Computed values

- NaMg2InSe4 (I-42m): HSE06 calculated smallest direct gap 2.968 eV
- Al2 Ba1 Te4 (P4/nbm): BLYP+D3 calculated smallest direct gap 1.920 eV
- Ga2 In1 Te3 (C2/m), atomically thin sheet, 1 layer: r²SCAN+D3(BJ) calculated smallest direct gap 1.618 eV
- Fr2PtI6, (111) film, about 13 Å thick (on the ordered crystal's own axes), with Cs for the outermost Fr: HSE12 calculated smallest direct gap 1.859 eV
- As2 B4 P1 Sb1 (R3m), (11-20) surface, 8.5 Å film: HSE06 (remark: doubtful) calculated smallest direct gap 1.304 eV
- Al1 Ga4 In1 Sb6 (Cm): BLYP (remark: doubtful: the gap is so narrow that the bands may be crossed or inverted) calculated smallest direct gap 0.024 eV
- As1 Ba1 Cu1 (I41md), (110) surface, 9.4 Å film: r²SCAN calculated smallest direct gap 0.657 eV
- Al3 As2 In1 P2 (R3m), (11-20) surface, 4.0 Å film: HSE12+SOC calculated smallest direct gap 3.097 eV